crystal; symmetry; system; functional; ²⁷Al CQ [MHz]; Voronoi spin population of the atom [electrons]
alpha-aluminium oxide; R-3c; interstitial H atom paired with a substitutional Mg impurity at the Al site (H_i–Mg_Al), charge +2, spin 1, about C1 symmetry, nucleus: Al with 6 O at 1.83 to 2.00 Å, 3.26 Å from the atom with the most spin; DD-PBE0 on HSE06 geometries; -2.66; -0.009